Relaxed structures from a DFT study of interstitial N near the interface of SiO2 on Si3N4

They can include metastable forms and reference structures, such as a clean host or a free molecule. Learned potentials proposed many of the starting structures, and made any amorphous part.

A periodic cell (H11N82O75Si97, charge -3), relaxed in r2SCAN:
265
Lattice="11.3 0 0 0 11.3 0 0.0291 0.0511 25.4063" pbc="T T T"
O 6.314 10.141 0.141
Si 6.875 8.616 0.241
N 1.801 6.466 0.349
Si 3.217 9.723 0.301
O 10.504 10.58 0.309
O 9.014 5.882 0.354
N 10.722 7.853 0.42
Si 9.623 2.253 0.683
O 5.004 5.925 0.796
N 4.192 8.362 0.817
O 11.077 2.943 0.93
N 1.676 9.261 0.867
Si 1.148 2.011 1.037
Si 6.134 4.798 1.087
N 3.785 11.142 1.077
N 8.306 3.101 1.307
Si 3.48 3.823 1.317
Si 5.516 10.911 1.282
Si 10.014 6.603 1.407
N 6.272 1.041 1.616
O 2.559 2.526 1.64
N 5.092 3.51 1.722
N 9.257 0.858 1.808
N 6.636 7.961 1.83
Si 10.621 11.121 1.873
N 11.207 5.494 2.004
Si 1.528 6.123 1.968
Si 7.779 1.597 2.086
N 0.679 0.874 2.196
N 2.715 4.946 2.333
N 7.116 5.279 2.437
Si 5.038 8.411 2.381
Si 1.309 9.183 2.569
Si 5.521 2.156 2.731
Si 8.043 3.891 2.829
N 10.983 9.759 2.833
N 5.213 10.055 2.796
N 9.159 7.099 2.898
Si 3.759 11.018 2.881
Si 7.402 6.923 2.963
H 10.27 9.047 2.954
N 1.48 7.533 3.073
N 7.076 2.543 3.424
Si 10.985 4.604 3.468
H 3.625 6.895 3.488
N 2.389 10.177 3.49
N 4.307 1.264 3.624
N 0.884 3.409 3.737
N 4.421 7.478 3.693
Si 0.712 1.674 3.829
N 9.499 3.831 3.757
Si 2.389 4.233 3.858
H 9.738 1.865 4.128
N 10.465 1.232 4.423
Si 9.667 6.711 4.548
N 11.171 5.983 4.643
N 6.838 7.374 4.583
N 2.433 5.664 4.727
Si 1.354 6.912 4.737
N 1.971 1.123 4.888
N 3.439 3.515 4.992
Si 3.531 1.852 5.12
N 8.447 5.543 5.118
Si 1.909 10.693 5.099
Si 5.256 7.196 5.178
H 7.432 2.424 5.291
Si 9.041 4.012 5.5
N 0.344 10.363 5.645
Si 10.297 0.271 5.781
Si 7.8 6.841 5.936
N 9.28 7.771 5.851
N 8.111 2.683 6.01
Si 3.315 4.983 5.977
N 4.888 5.643 6.019
N 1.858 7.694 6.209
N 3.121 10.12 6.19
H 5.594 10.691 6.314
N 8.934 10.659 6.305
H 10.827 5.019 6.469
N 5.083 8.263 6.561
N 4.209 1.526 6.67
N 10.156 4.302 6.713
Si 3.369 8.511 6.805
Si 9.315 9.068 6.928
Si 4.34 11.113 6.933
N 10.785 0.831 7.273
N 2.276 5.158 7.365
Si 5.821 5.247 7.446
N 7.018 6.545 7.402
Si 0.39 10.616 7.368
Si 7.531 2.448 7.627
N 6.115 3.526 7.654
Si 1.815 6.782 7.757
N 7.724 9.138 7.781
Si 8.033 10.883 7.832
N 6.83 0.837 7.92
Si 6.344 8.126 7.888
N 10.782 9.275 7.951
N 1.692 0.17 8.088
Si 4.709 2.545 8.101
N 0.621 3.121 8.244
Si 10.276 3.734 8.299
N 3.168 7.67 8.316
Si 0.567 1.447 8.413
N 8.979 2.63 8.596
Si 1.97 4.044 8.645
N 4.275 10.801 8.638
N 4.919 5.535 8.841
N 3.313 3.108 8.888
N 0.557 6.947 8.93
Si 5.688 0.345 9.241
Si 0.26 8.617 9.334
N 8.874 11.159 9.291
Si 2.641 10.939 9.412
Si 4.288 6.993 9.455
N 5.601 8.134 9.466
H 5.221 4.941 9.606
N 10.199 4.853 9.593
N 5.151 1.855 9.69
Si 9.516 1.412 9.77
N 11.188 1.153 9.934
N 1.713 9.536 9.876
N 1.701 4.849 10.138
Si 0.226 5.732 10.21
H 9.54 4.555 10.303
N 6.458 10.633 10.327
Si 3.624 2.289 10.443
N 2.567 0.933 10.593
Si 8.046 11.182 10.795
N 10.892 8.723 10.896
Si 5.8 9.132 10.864
N 3.83 6.459 11.02
H 8.78 7.108 10.982
N 8.592 1.523 11.18
Si 0.85 1.08 11.413
Si 2.878 4.988 11.369
Si 1.15 9.302 11.508
N 3.659 3.488 11.724
N 11.12 6.269 11.814
Si 9.941 7.576 11.752
N 4.367 9.126 11.879
O 6.915 8.658 11.961
N 0.309 2.283 12.323
Si 3.698 7.586 12.312
N 0.918 10.775 12.267
N 1.985 8.016 12.411
N 8.499 10.689 12.358
Si 8.855 1.065 12.846
O 2.195 5.447 12.776
Si 1.084 6.619 12.937
O 5.629 4.602 12.996
Si 7.244 9.856 13.058
N 5.9 10.964 13.063
N 9.558 8.186 13.305
Si 4.44 10.154 13.326
Si 4.403 3.537 13.372
H 10.041 9.066 13.472
O 7.57 1.72 13.644
O 4.977 2.067 13.649
O 3.165 11.075 13.551
N 4.633 6.963 13.729
O 10.049 1.045 13.833
O 7.452 6.694 13.827
Si 1.562 10.875 13.847
Si 6.014 5.883 13.909
Si 6.167 1.068 14.002
Si 0.171 2.157 14.039
O 1.623 3.103 14.177
O 0.694 6.905 14.492
Si 8.368 7.893 14.501
O 0.993 0.755 14.695
N 7.42 9.331 14.687
O 1.335 9.479 14.667
O 3.767 3.963 14.84
N 4.7 9.435 14.903
Si 4.402 7.804 15.221
N 10.719 2.998 15.336
O 6.283 5.161 15.349
Si 1.399 8.062 15.41
O 6.151 0.418 15.513
Si 2.349 3.358 15.539
Si 6.125 10.075 15.644
O 2.904 7.567 15.739
O 9.087 7.697 15.935
O 2.577 1.938 16.398
O 5.48 7.323 16.363
O 1.644 4.417 16.623
Si 10.373 2.231 16.715
Si 6.296 5.957 16.738
O 10.425 5.704 16.852
O 0.757 8.254 16.883
O 8.841 1.68 17.041
O 0.076 1.01 17.244
Si 9.278 6.746 17.23
Si 1.666 0.936 17.338
O 6.044 9.833 17.262
Si 0.195 4.588 17.394
O 7.756 6.166 17.421
O 1.969 10.586 17.459
O 5.458 5.075 17.761
O 10.657 3.322 17.949
Si 1.207 9.284 18.061
Si 8.048 1.759 18.409
O 4.671 2.764 18.398
O 6.929 0.618 18.526
O 7.274 3.185 18.621
O 9.666 7.518 18.637
Si 5.848 10.755 18.58
Si 5.81 3.857 18.739
O 4.415 0.161 18.801
O 2.222 1.485 18.803
O 11.102 9.728 18.758
O 0.605 5.273 18.863
Si 3.787 1.618 19.126
O 2.084 8.417 19.179
Si 9.993 8.838 19.519
O 9.057 1.414 19.637
O 8.578 9.569 19.793
O 6.049 9.855 19.935
O 5.742 4.597 20.188
O 3.853 6.586 20.185
Si 0.727 5.022 20.427
Si 2.504 7.482 20.443
O 3.905 2.115 20.677
O 1.801 3.826 20.693
Si 7.378 9.851 20.846
O 1.346 6.452 20.97
O 10.612 8.728 21.047
Si 4.831 5.607 21.051
Si 8.976 0.984 21.171
O 10.651 4.591 21.269
Si 3.097 3.259 21.465
O 7.672 11.33 21.496
O 10.238 0.063 21.614
O 2.896 8.465 21.704
O 8.965 2.418 21.949
O 3.95 4.566 21.943
O 5.784 6.52 21.982
O 7.26 8.719 22.019
Si 10.834 9.949 22.111
Si 10.03 3.567 22.39
O 1.111 10.256 22.38
O 2.638 2.488 22.796
Si 6.8 7.404 22.861
Si 2.191 9.194 22.944
O 11.255 2.691 22.973
O 8.086 6.495 23.281
O 10.13 9.443 23.484
Si 1.375 2.941 23.653
O 9.303 4.314 23.653
O 1.422 4.618 23.773
O 1.286 8.128 23.784
O 3.674 6.545 24.007
O 3.222 9.813 24.056
Si 8.331 5.355 24.419
N 6.108 7.783 24.392
Si 2.535 5.498 24.572
H 9.517 1.833 24.714
O 1.474 1.873 24.878
O 6.921 4.761 25.019
Si 4.703 7.163 25.134
Si 9.966 9.257 25.07
O 3.369 4.241 25.175
Si 1.079 7.98 25.374
O 8.447 8.873 25.352

A periodic cell (H11N82O75Si97, charge -3), relaxed in r2SCAN:
265
Lattice="11.3 0 0 0 11.3 0 0.0291 0.0511 25.4063" pbc="T T T"
O 6.296 10.131 0.093
Si 6.852 8.604 0.225
N 1.782 6.468 0.339
Si 3.204 9.711 0.251
O 10.475 10.589 0.32
O 8.937 5.958 0.377
N 10.7 7.867 0.435
Si 9.643 2.267 0.695
O 4.958 5.931 0.822
N 4.176 8.367 0.807
N 1.662 9.272 0.833
O 11.104 2.953 0.92
N 3.78 11.141 1.012
Si 1.16 2.005 1.06
Si 6.096 4.819 1.128
Si 5.513 10.928 1.228
N 8.323 3.123 1.294
Si 3.466 3.829 1.328
Si 9.99 6.627 1.418
N 6.274 1.059 1.568
O 2.565 2.526 1.668
N 5.076 3.524 1.736
N 9.261 0.88 1.824
N 6.623 7.965 1.818
Si 10.614 11.134 1.887
N 11.193 5.517 1.989
Si 1.519 6.143 1.965
Si 7.778 1.615 2.062
N 0.676 0.881 2.211
N 2.695 4.959 2.322
Si 5.033 8.434 2.372
N 7.103 5.295 2.454
Si 1.315 9.206 2.55
Si 5.525 2.159 2.709
N 5.216 10.084 2.747
Si 8.046 3.907 2.817
N 10.988 9.767 2.83
Si 3.761 11.04 2.834
N 9.155 7.134 2.897
H 10.281 9.049 2.944
Si 7.404 6.946 2.968
N 1.501 7.56 3.053
N 7.077 2.551 3.396
Si 10.989 4.637 3.46
H 3.64 6.935 3.524
N 2.402 10.203 3.458
N 4.315 1.273 3.589
N 0.884 3.439 3.742
N 9.502 3.87 3.736
N 4.436 7.527 3.709
Si 0.719 1.701 3.842
Si 2.391 4.259 3.858
H 9.741 1.892 4.155
N 10.475 1.258 4.429
Si 9.687 6.756 4.543
N 11.197 6.037 4.616
N 6.864 7.422 4.579
N 2.46 5.699 4.71
Si 1.389 6.955 4.729
N 1.999 1.157 4.871
N 3.467 3.548 4.969
Si 3.562 1.882 5.091
N 8.467 5.59 5.109
Si 1.954 10.725 5.081
Si 5.292 7.254 5.19
H 7.448 2.48 5.253
Si 9.066 4.056 5.477
N 0.39 10.391 5.62
Si 10.326 0.295 5.788
N 9.307 7.817 5.842
Si 7.83 6.888 5.935
N 8.14 2.724 5.962
Si 3.364 5.025 5.95
N 4.926 5.697 6.017
N 3.199 10.166 6.149
N 1.925 7.74 6.194
H 5.712 10.746 6.172
N 8.98 10.692 6.339
H 10.88 5.089 6.37
N 4.294 1.554 6.612
N 10.235 4.357 6.634
N 5.153 8.324 6.573
Si 3.437 8.566 6.795
Si 4.478 11.138 6.846
Si 9.353 9.105 6.93
N 10.84 0.848 7.269
N 2.334 5.213 7.334
Si 0.442 10.643 7.341
Si 5.868 5.295 7.447
N 7.062 6.595 7.406
Si 7.604 2.483 7.594
N 6.175 3.578 7.612
Si 1.89 6.829 7.741
N 7.807 9.172 7.835
N 6.934 0.863 7.91
Si 6.42 8.185 7.921
N 10.843 9.296 7.917
Si 8.164 10.924 7.95
Si 4.775 2.586 8.031
N 1.738 0.198 8.059
N 0.697 3.154 8.166
Si 10.361 3.779 8.211
N 3.244 7.714 8.306
Si 0.602 1.485 8.406
N 9.096 2.671 8.453
N 4.412 10.805 8.55
Si 2.027 4.086 8.592
N 3.372 3.155 8.812
N 4.987 5.598 8.86
N 0.613 6.986 8.894
Si 5.797 0.403 9.22
Si 0.309 8.647 9.292
Si 2.774 10.914 9.285
N 8.992 11.177 9.403
N 10.271 4.874 9.537
Si 4.371 7.069 9.469
N 5.686 8.212 9.516
N 5.21 1.906 9.598
H 5.299 5 9.618
Si 9.494 1.539 9.771
N 1.791 9.549 9.812
N 11.238 1.305 9.966
N 1.768 4.911 10.081
H 9.587 4.561 10.219
Si 0.276 5.772 10.158
Si 3.709 2.332 10.344
N 2.748 0.89 10.447
N 6.522 10.772 10.403
Si 8.082 0.21 10.935
N 8.347 1.847 10.928
H 8.817 7.164 10.949
N 10.952 8.763 10.866
Si 5.923 9.253 10.904
N 3.889 6.55 11.036
Si 1.144 1.083 11.218
Si 2.947 5.052 11.303
Si 1.212 9.341 11.432
N 3.775 3.557 11.606
Si 9.975 7.634 11.723
N 11.163 6.32 11.771
N 4.483 9.211 11.94
O 7.082 8.879 12.006
N 1 10.845 12.137
N 1.341 2.392 12.158
Si 3.75 7.691 12.321
N 2.034 8.097 12.396
N 8.611 11.052 12.554
O 2.218 5.475 12.713
Si 1.135 6.679 12.874
O 10.114 2.218 13.056
O 5.472 4.698 13.102
Si 7.367 10.081 13.119
N 5.959 11.124 13.132
Si 4.296 3.555 13.302
N 9.544 8.219 13.288
Si 4.518 10.269 13.37
Si 0.384 2.273 13.461
H 10.07 9.06 13.521
Si 9.025 1.158 13.642
O 3.18 11.124 13.588
Si 1.561 10.969 13.729
O 7.575 1.973 13.795
O 4.954 2.174 13.754
N 4.573 7.082 13.802
O 7.368 6.755 13.859
Si 5.917 5.978 13.971
Si 6.201 1.23 14.08
O 0.871 0.943 14.372
O 0.721 6.984 14.426
O 0.692 3.451 14.541
Si 8.323 7.959 14.478
O 3.287 3.839 14.605
O 1.207 9.64 14.614
N 7.446 9.426 14.719
N 4.754 9.575 14.969
N 9.578 0.672 15.108
Si 4.362 7.97 15.271
Si 1.325 8.203 15.336
O 6.132 5.266 15.424
Si 1.979 3.391 15.506
O 6.168 0.549 15.586
O 2.837 7.808 15.748
Si 6.193 10.208 15.698
O 9.026 7.689 15.916
O 2.267 1.937 16.255
Si 9.941 1.519 16.442
O 5.358 7.435 16.469
O 10.272 3.162 16.647
O 1.405 4.386 16.711
Si 6.163 6.062 16.812
O 0.607 8.335 16.785
O 10.28 5.705 16.932
Si 11.14 4.366 17.243
Si 9.158 6.8 17.248
Si 1.527 0.937 17.338
O 11.24 0.972 17.321
O 6.146 9.987 17.336
O 8.615 1.394 17.383
O 1.875 10.606 17.432
O 7.629 6.263 17.482
O 5.338 5.143 17.82
Si 1.092 9.296 18.002
O 4.601 2.758 18.35
O 7.186 3.272 18.642
O 9.591 7.559 18.646
O 2.158 1.545 18.728
Si 7.872 1.793 18.687
Si 5.696 3.888 18.748
Si 5.764 10.782 18.693
O 4.279 0.121 18.787
O 11.022 9.755 18.754
O 11.239 4.395 18.884
O 6.694 0.749 18.982
Si 3.721 1.615 19.093
O 1.975 8.374 19.065
Si 9.91 8.879 19.528
O 8.498 9.617 19.809
O 8.911 1.605 19.913
O 5.948 9.814 20.008
O 3.688 6.501 20.133
O 5.601 4.56 20.222
Si 2.298 7.354 20.294
Si 0.459 4.744 20.352
O 1.069 6.274 20.485
O 3.827 2.115 20.64
O 1.67 3.724 20.693
Si 7.302 9.814 20.895
O 10.545 8.743 21.043
Si 4.687 5.594 21.054
Si 8.864 0.966 21.378
O 10.498 4.466 21.39
Si 2.996 3.223 21.458
O 2.618 8.258 21.631
O 7.601 11.25 21.634
O 10.182 0.063 21.658
O 3.794 4.561 21.942
O 5.647 6.525 21.961
O 7.232 8.628 22.007
Si 10.79 9.946 22.128
O 8.844 2.319 22.284
O 1.077 10.229 22.363
Si 9.95 3.48 22.574
O 2.585 2.431 22.785
Si 6.728 7.332 22.852
Si 2.103 9.098 22.903
O 11.224 2.627 23.063
O 7.991 6.378 23.242
O 10.101 9.439 23.498
Si 1.363 2.903 23.694
O 9.313 4.298 23.824
O 1.403 4.584 23.78
O 1.187 8.081 23.773
O 3.648 6.526 24.007
O 3.187 9.698 23.987
N 6.081 7.747 24.389
Si 8.275 5.347 24.477
Si 2.51 5.48 24.58
H 9.536 1.805 24.745
O 1.513 1.838 24.911
O 6.866 4.755 25.058
Si 4.669 7.153 25.142
Si 9.941 9.264 25.088
O 3.349 4.225 25.179
O 8.423 8.865 25.332
Si 1.047 7.978 25.375

A periodic cell (H11N82O75Si97, charge -2, net moment 1 μB), relaxed in r2SCAN:
265
Lattice="11.3 0 0 0 11.3 0 0.0291 0.0511 25.4063" pbc="T T T"
O 6.308 10.149 0.134
Si 6.872 8.626 0.239
N 1.798 6.473 0.34
Si 3.214 9.736 0.301
O 10.506 10.589 0.305
O 9.001 5.906 0.359
N 10.721 7.863 0.417
Si 9.629 2.261 0.678
O 4.998 5.932 0.789
N 4.189 8.372 0.811
O 11.084 2.951 0.926
N 1.675 9.27 0.866
Si 1.153 2.016 1.041
Si 6.129 4.808 1.083
N 3.782 11.152 1.077
N 8.308 3.11 1.293
Si 3.48 3.831 1.316
Si 5.514 10.92 1.277
Si 10.012 6.617 1.407
N 6.271 1.05 1.607
O 2.561 2.535 1.645
N 5.091 3.52 1.718
N 9.259 0.868 1.803
N 6.632 7.969 1.825
Si 10.621 11.129 1.871
N 11.205 5.505 1.996
Si 1.527 6.132 1.962
Si 7.779 1.606 2.073
N 0.681 0.88 2.197
N 2.714 4.957 2.329
N 7.115 5.289 2.429
Si 5.035 8.42 2.375
Si 1.308 9.192 2.568
Si 5.521 2.164 2.724
Si 8.043 3.901 2.813
N 10.982 9.768 2.832
N 5.213 10.063 2.792
N 9.157 7.114 2.893
H 10.269 9.057 2.95
Si 3.76 11.026 2.879
Si 7.401 6.933 2.957
N 1.48 7.542 3.069
N 7.078 2.553 3.411
Si 10.985 4.613 3.458
H 3.623 6.901 3.478
N 2.39 10.183 3.492
N 4.309 1.271 3.622
N 0.883 3.418 3.732
N 9.498 3.842 3.743
N 4.415 7.488 3.687
Si 0.712 1.684 3.825
Si 2.388 4.24 3.851
H 9.734 1.872 4.109
N 10.464 1.248 4.417
Si 9.666 6.722 4.539
N 11.17 5.994 4.634
N 6.834 7.386 4.578
N 2.429 5.67 4.724
Si 1.353 6.92 4.73
N 1.968 1.131 4.888
N 3.439 3.521 4.987
Si 3.531 1.858 5.113
N 8.442 5.555 5.102
Si 1.907 10.702 5.095
H 7.422 2.448 5.248
Si 5.252 7.206 5.168
Si 9.036 4.023 5.477
N 0.34 10.374 5.642
Si 10.291 0.281 5.765
N 9.279 7.777 5.846
Si 7.797 6.848 5.926
N 8.091 2.701 5.981
Si 3.317 4.989 5.966
N 4.885 5.654 6.013
N 1.861 7.699 6.208
N 3.108 10.131 6.204
N 8.926 10.669 6.28
H 10.833 5.03 6.424
H 5.577 10.679 6.375
N 5.079 8.268 6.557
N 4.198 1.529 6.671
N 10.16 4.32 6.683
Si 3.368 8.519 6.801
Si 9.307 9.08 6.91
Si 4.315 11.122 6.958
N 10.777 0.843 7.262
N 2.283 5.168 7.363
Si 5.813 5.258 7.437
N 7.017 6.548 7.395
Si 0.381 10.626 7.36
Si 7.508 2.466 7.589
N 6.095 3.535 7.647
Si 1.826 6.79 7.749
N 7.715 9.149 7.756
Si 8.012 10.894 7.796
N 6.813 0.857 7.912
Si 6.345 8.131 7.875
N 10.777 9.281 7.942
N 1.674 0.187 8.1
Si 4.7 2.545 8.091
N 0.608 3.142 8.236
Si 10.266 3.766 8.268
N 3.173 7.681 8.32
Si 0.557 1.47 8.389
N 8.963 2.669 8.54
Si 1.966 4.053 8.628
N 4.247 10.829 8.675
N 4.916 5.542 8.842
N 3.292 3.098 8.87
N 0.571 6.95 8.93
Si 5.689 0.358 9.249
N 8.883 11.165 9.23
Si 0.249 8.615 9.316
Si 2.613 10.963 9.427
Si 4.304 7.01 9.451
N 5.621 8.144 9.467
N 10.209 4.859 9.588
H 5.253 4.964 9.604
Si 9.464 1.44 9.687
N 5.123 1.858 9.696
N 11.151 1.199 9.914
N 1.704 9.544 9.866
N 1.705 4.837 10.143
Si 0.236 5.738 10.203
H 9.495 4.613 10.263
N 6.489 10.646 10.31
Si 3.59 2.29 10.419
N 2.469 0.979 10.633
Si 8.083 11.211 10.762
N 10.904 8.699 10.894
Si 5.862 9.144 10.86
N 3.858 6.479 11.028
H 8.794 7.075 11.012
N 8.575 1.541 11.104
Si 2.908 5.01 11.349
Si 0.689 0.948 11.396
Si 1.171 9.248 11.485
N 3.651 3.478 11.701
N 11.146 6.255 11.825
Si 9.96 7.557 11.765
O 7.002 8.702 11.949
N 4.436 9.159 11.893
Si 3.744 7.625 12.314
N 0.964 10.711 12.278
N 8.673 10.705 12.284
N 10.98 1.804 12.448
N 2.018 7.999 12.388
Si 9.174 1.11 12.767
O 2.208 5.412 12.767
Si 1.125 6.607 12.931
O 5.591 4.673 12.971
Si 7.396 9.919 13.018
N 6.037 11.024 13.031
Si 4.447 3.521 13.295
N 9.608 8.153 13.33
Si 4.566 10.225 13.312
O 7.778 1.811 13.493
H 10.072 9.047 13.482
O 3.247 11.12 13.518
O 5.159 2.134 13.627
N 4.646 7.026 13.748
Si 1.675 10.788 13.829
Si 6.402 1.156 13.917
Si 5.997 5.921 13.918
O 7.451 6.704 13.885
Si 11.264 1.81 14.155
O 1.262 2.957 14.15
O 9.86 0.739 14.252
O 0.805 6.867 14.51
Si 8.391 7.913 14.512
O 0.992 0.591 14.717
O 3.57 3.837 14.659
O 1.521 9.41 14.657
N 7.514 9.385 14.658
N 4.799 9.523 14.902
Si 4.485 7.896 15.238
N 10.357 2.755 15.269
O 6.348 0.511 15.445
Si 2.199 3.266 15.394
O 6.182 5.155 15.351
Si 1.505 8.016 15.438
Si 6.249 10.177 15.609
O 3.017 7.59 15.828
O 9.09 7.717 15.96
O 2.485 1.907 16.31
O 5.588 7.394 16.35
O 1.468 4.333 16.47
Si 6.294 5.973 16.73
Si 10.268 2.13 16.817
O 10.437 5.727 16.871
O 0.793 8.23 16.874
O 8.771 1.615 17.147
Si 9.266 6.759 17.242
O 6.133 9.947 17.234
Si 1.66 0.913 17.334
O 0.059 0.998 17.26
O 7.772 6.112 17.39
Si 0.196 4.643 17.45
O 1.949 10.578 17.465
O 5.431 5.136 17.774
O 10.636 3.343 17.853
Si 1.198 9.264 18.066
O 4.659 2.788 18.375
Si 7.979 1.797 18.513
O 7.254 3.251 18.614
Si 5.83 10.776 18.59
O 6.847 0.695 18.68
Si 5.777 3.902 18.736
O 9.644 7.507 18.659
O 11.078 9.71 18.725
O 4.376 0.16 18.762
O 2.224 1.528 18.755
O 0.648 5.238 18.896
Si 3.79 1.633 19.11
O 2.065 8.41 19.191
Si 9.97 8.846 19.522
O 9.032 1.489 19.703
O 8.56 9.59 19.779
O 6.027 9.848 19.925
O 5.713 4.606 20.193
O 3.827 6.579 20.206
Si 0.737 5.014 20.483
Si 2.493 7.489 20.468
O 3.903 2.114 20.661
O 1.812 3.822 20.716
Si 7.359 9.853 20.843
O 1.326 6.46 20.991
O 10.601 8.747 21.039
Si 4.816 5.613 21.075
Si 8.952 0.996 21.228
O 10.646 4.573 21.274
Si 3.112 3.248 21.485
O 7.652 11.329 21.506
O 10.224 0.071 21.619
O 2.89 8.482 21.709
O 8.947 2.418 22.022
O 3.955 4.556 21.967
O 5.777 6.529 21.984
O 7.256 8.716 22.004
Si 10.826 9.959 22.118
Si 10.032 3.564 22.427
O 1.103 10.27 22.372
O 2.647 2.465 22.801
Si 6.799 7.407 22.864
O 11.269 2.687 22.973
Si 2.184 9.214 22.951
O 8.085 6.495 23.273
O 10.121 9.448 23.483
Si 1.389 2.936 23.66
O 9.327 4.336 23.678
O 1.433 4.616 23.756
O 1.28 8.144 23.782
O 3.672 6.551 23.999
O 3.217 9.834 24.055
Si 8.33 5.369 24.426
N 6.107 7.791 24.389
Si 2.536 5.503 24.569
H 9.528 1.838 24.71
O 1.483 1.87 24.884
O 6.918 4.77 25.014
Si 4.7 7.172 25.13
Si 9.963 9.266 25.074
O 3.364 4.243 25.172
Si 1.077 7.99 25.373
O 8.445 8.884 25.352
